compound, case, theory, remark, result
"adsorbed SiH3 on NiSi(111) (mixed Ni/Si termination, 2.6 Si/nm² preadsorbed)", 1.16 nm² cell, r²SCAN+rVV10//rev-vdW-DF2, the same calculation in rev-vdW-DF2 missed its lab check on clean surfaces, E_form using SiH4 gas and H2 gas as references -0.70 eV; change in E_ads with respect to the pristine surface (positive = less strongly bound) 0.28 eV
atomic C adsorbed on Si-terminated hexagonal MoSi2(10-11), -, rev-vdW-DF2, this method missed its lab check, E_form using CH4 gas and H2 gas as references 1.57 eV